Computed values

Mg₂Cd₂Te₃S (Cm) was studied in DFT (r2SCAN), where its average bond length from Te to its 4 closest atoms equals 2.804 Å and its average bond length from S to its 4 closest atoms equals 2.556 Å.
Within DFT (r2SCAN), a neutral As vacancy (8-fold site) in CsMg4As3 (P4/mmm) (32-atom cell, from the pure elements) is found to have a defect formation enthalpy ΔH_f of 4.21 eV.
Within hybrid DFT (HSE06), Rh_Ta in α-Ta₂C (P-3m1) (1 in 18) is found to have a substitution energy of 2.01 eV.
A (10-10) slab of Ti₃Pd₄In₂ (P-3m1) (15.4 Å film) was studied in DFT (PBEsol), where its DOS within ~0.2 eV of E_F equals 0.827 states/eV per atom, its spin polarization near the Fermi level equals 6.70 % and its highest spin magnetic moment among all atomic sites equals 0.649 μ_B.
Within DFT (PBEsol), Cs4CrSe3S (Cm) is found to have a total magnetic moment per atom of 0.22 μB per atom.
Ni_Pd (site 2 of 4) in WPd₉Zn₂ (P4/mmm) (1 in 36) was studied in DFT (PBEsol) (remark: doubtful), where its total spin magnetic moment of the cell equals 1.057 μ_B.
A thin film exposing the (110) face of HfTiCu (about 11 Å thick) was studied in hybrid DFT (HSE06), where its E_vac − E_F equals 4.04 eV.
The (10-10) surface of delafossite AgInO2 (R-3m) (3.8 Å film) was studied in DFT (PBEsol), where its computed band gap equals 0.00 eV. In the lab, bulk AgInO2 (R-3m) shows a band gap of 2.0 eV.
Nb₂PdS₆ (C2/m) was studied in rVV10, where its average volume per atom equals 20.0 A^3/atom.
CrRu3 (Pmmn) was studied in DFT (r2SCAN), where its DOS within ~0.2 eV of E_F equals 0.968 states/eV per atom.
Within rev-vdW-DF2, a (110) slab of Ti₂TaMn (P4/mmm) (16.8 Å film) is found to have a DOS within ~0.2 eV of E_F of 1.011 states/eV per atom.
The (110) surface of CsPbI3 (Cmcm) (9.0 Å film) was studied in TPSS, where its CBM depth below vacuum equals 2.92 eV.
Neutral v_Co in Ru₆CoAg (P4/mmm) (32-atom cell, from the pure elements) was studied in optB88-vdW (remark: doubtful: it includes the strain energy of another functional's geometry), where its defect formation enthalpy ΔH_f equals 2.76 eV.
Within vdW-DF-cx, a (11-20) slab of CoPt₂Ni (R-3m) (8.0 Å film) (remark: doubtful: it includes the strain energy of another functional's geometry) is found to have a specific surface energy of 2.72 J/m².
Within MACE-MPA-0 (machine-learned potential), Ta substituting for V in 1T-VS2 (P-3m1) (1 in 9) (remark: doubtful: it includes the strain energy of another functional's geometry) is found to have a substitution energy of -0.65 eV.
Within DFT (PBEsol), a (110) slab of ScZrSe (P4/nmm) (10.7 Å film) is found to have a specific surface energy of 1.07 J/m².
The (010) surface of La2Co2Ge2N (C2/m) (3.9 Å film) was studied in DFT (LDA) (remark: doubtful: it includes the strain energy of another functional's geometry), where its specific surface energy equals 1.57 J/m².
Within SevenNet-l3i5 (machine-learned potential), ZnReF6 (R-3) is found to have a wavenumber of the lowest-lying optical phonon at the Brillouin zone centre (negative if imaginary) of 98.75 cm^-1.
Within DFT (r2SCAN), rutile IrO₂ is found to have a C33 of 667.9 GPa, a C44 of 116.4 GPa and a polycrystalline Poisson's ratio ν (Hill average) of 0.340.
Se substituting for Cl in Sr2HFCl2 (P-4m2) (1 in 16) was studied in DFT (PBEsol) (remark: doubtful: two programs disagree under PBEsol), where its highest spin magnetic moment among all atomic sites equals 0.518 μ_B.
Y₃In₃Se₅S (Cm) was studied in PET-OMat-S (machine-learned potential), where its average volume per atom equals 28.7 A^3/atom.
Within DFT (r2SCAN), a (001) film of AuCuIn (about 14 Å thick (on the ordered crystal's own axes)) is found to have a DOS within ~0.2 eV of E_F of 0.285 states/eV per atom.
A (001) slab of BaCdS₂ (Pnma) (6.9 Å film) was studied in DFT (PBEsol), where its CBM depth below vacuum equals 3.79 eV.
ZrPdSb (Pnma) was studied in DFT (r2SCAN), where its formation energy per atom equals -0.81 eV atom⁻¹.